According to rev-vdW-DF2//r2SCAN+rVV10, the reaction Hf* + Cl* + HI(g) → HfI* + HCl(g) at a top Hf atom (originally bonded to 4 O and 3 Cl) on chlorinated monoclinic HfO2(-111) surface at a Cl coverage of 9.2 nm⁻² (surface area of 1.31 nm² per cell) (remark: not checked against measurements; includes the strain of a crowded layer; may include a rearrangement of the surface) has a ligand uptake energy (negative = exothermic) of -0.22 eV.

According to HSE06 on r2SCAN+rVV10 geometries, Gd–Si co-doped polar o-phase ZrO2 (Pca2_1) with Gd on 12.5% and Si on 6.25% of cation sites, compensated by vacancies on 3.12% of O sites (stress-free, single Zr26Gd4Si2O62 special quasirandom structure, collective polarization reversal through the Pbcm intermediate with oxygen crossing the cation planes) (remark: not checked against measurements; the polar phase is strongly distorted) has an activation barrier for ferroelectric switching of 195.1 meV per formula unit.

At the r2SCAN ΔSCF on r2SCAN+rVV10 geometries level, an F atom (bonded to Ti of the surface) of adsorbed atomic F on bare C54-TiSi2(001) (coverage 0.64 per nm²) (remark: its lab check passed, but had no case like this; the thin slab distorts; the surface is metastable, as it has a lower form) shows a F 1s BE (vs. E_F, one-point calibration to experiment) of 683.79 eV.

At the PBEsol ΔSCF on r2SCAN geometries level, the F–F complex (F(C)–F(i)) in 4H-SiC (4H polytype, charge +2, on the C site with 4 Si at 1.89 Å, atom: F with 2 Si at 1.76 to 1.77 Å and 1 F at 2.03 Å, part of the defect) (remark: such values missed their lab check, which had only other elements) shows a F 1s binding energy minus that of fluorine substituting for carbon in charge state +1 of 0.68 eV.

At the PBE0-D3(BJ)//ωB97X-D3(BJ) level, the product complex of the gas-phase protolysis Pt(MeCp)(CH3)3 + HCl → Pt(CH3)3Cl + MeCpH (singlet; MeCpH: 1-methylcyclopentadiene) (remark: not checked against measurements) shows a relative enthalpy at 298 K (vs. separated reactants) of -31.6 kJ/mol.

According to rev-vdW-DF2, AlHCl2* on Al/Ir-terminated IrAl(110) (remark: a bond is so stretched that an adsorbate may be little more than its pieces) has a nearest-neighbour Al_ads–Ir_surf distance of 2.46 angstrom, a minimum Al-Al bond length between adsorbate and surface of 2.85 angstrom, a nearest-neighbour Cl_ads–Al_surf distance of 2.60 angstrom, a nearest-neighbour H_ads–Ir_surf distance of 1.64 angstrom and a d_max(Al-Cl) within the adsorbate of 2.22 angstrom.

According to PBEsol on HSE06 geometries, interstitial C in wurtzite AlN in P63mc (charge 0, spin 1, about Cs symmetry, nucleus: N with 4 Al at 1.86 to 1.90 Å, 2.98 Å from the atom with the most spin, mean of 2 alike) (remark: the ground state is unsure) has an isotropic ¹⁴N hfcc of 4.77 MHz, an axial part b of the ¹⁴N hyperfine interaction (A∥ = a_iso + 2b) of 0.83 MHz, a ¹⁴N nuclear quadrupole coupling constant of -0.42 MHz and a Voronoi atomic spin population ρ of 0.032 electrons.

At the r2SCAN+rVV10//rev-vdW-DF2 level, HI adsorbed on Mo(111) (remark: the same calculation in rev-vdW-DF2 missed its lab check) shows an E_ad (negative = bound) of -0.92 eV.

At the PBEsol (partly with r2SCAN force constants) + T-matrix and Boltzmann transport level, a B dopant on a Ga site (B(Ga)) in wurtzite GaN in P6_3mc (direction-averaged, at a neutral defect density of 1e20 cm^-3) (remark: the same calculation in r2SCAN missed its lab check; from a small supercell, whose images affect the defect strongly) shows a lattice thermal conductivity κ_L at 200 K of 229 W/m-K, a lattice thermal conductivity κ_L at 400 K of 109 W/m-K and a lattice thermal conductivity κ_L at 600 K of 73.2 W/m-K.

At the hybrid DFT (HSE06) level, an O vacancy (V(O)) in Si2N2O in Cmc2_1 (total magnetic moment 1 μB for q = -1 and 0 μB for q = -2) (remark: a lower electronic state was found; such values missed their lab check) shows a ΔE_rel at q = -1, initial geometry q = -2 of 1.65 eV, a Huang–Rhys factor S for relaxation in charge state -1 from the geometry of charge state -2 of 35, a 1D effective phonon energy ħΩ, charge -1, -1/-2 CCD of 43 meV, a ΔE_rel at q = -2, initial geometry q = -1 of 1.10 eV, a Huang–Rhys factor S for relaxation in charge state -2 from the geometry of charge state -1 of 21 and a 1D effective phonon energy ħΩ, charge -2, -1/-2 CCD of 44 meV.

At the rev-vdW-DF2 level, the reaction Ni(EtCp)* → Ni* + (EtCp)* on Ni-terminated δ-Ni2Si(100) (axes b < a < c) (remark: this method missed its lab check) shows a forward activation barrier from the adsorbed reactant of 0.77 eV.

At the DFT (r2SCAN) level, the Nb interstitial (Nb(i)) in diamond cubic Si (total magnetic moment 2 μB for q = +1 and 1 μB for q = 0) (remark: such energies were too low in their lab check) shows a classical (Franck-Condon) emission energy for radiative electron capture at charge +1 of 0.38 eV, a vertical optical transition energy for electron ionization at q = 0 of 0.52 eV, a vertical luminescence energy for valence-band hole capture, initial defect charge 0 of 0.26 eV and a vertical absorption energy for exciting a valence band electron to the defect at charge +1 of 0.39 eV.

At the rev-vdW-DF2 level, AlCl3 on W(110) (remark: some starts fell apart, so it may be short-lived) shows a nearest-neighbour Al_ads–W_surf distance of 2.69 angstrom, a nearest-neighbour Cl_ads–W_surf distance of 2.57 angstrom and a d_max(Al-Cl) within the adsorbate of 2.29 angstrom.

According to rev-vdW-DF2, substitutional B at the Al site 4.3 Å below the Al/Rh-terminated RhAl(110) surface (remark: this method missed its lab check on pure metals) has a reaction energy of B-for-Al substitution by BH3 gas, with 3/2 H2(g) and solid Al as by-products of 1.73 eV.

At the DFT (r2SCAN) level, an In atom (bonded to 6 O; 3.36 Å from the defect) at interstitial H (charge -1; as H on metal; nearest metals Zn at 1.8 Å, In at 1.8 Å, Ga at 2.5 Å, Ga at 3.1 Å and In at 3.2 Å) in amorphous 2:2:1 indium-gallium-zinc oxide (remark: such values missed their lab check, which had only other elements; a learned potential made the glass; usually not the lowest form at this charge) shows a C_Q(¹¹⁵In) of 129 MHz and an asymmetry η_Q of the quadrupole coupling tensor of 0.88.

At the r2SCAN+rVV10 level, MoO2Cl2-adsorbed hydroxylated bixbyite Y2O3 (111) surface, 3.1 bridging OH groups/nm² (molecular adsorbate, areal density 0.52 nm⁻²) (remark: at best metastable, as a reacted form is lower in r2SCAN+rVV10) shows a net Bader charge of the adsorbate of -0.48 e and a ΔE_vac on adsorption of 1.04 eV.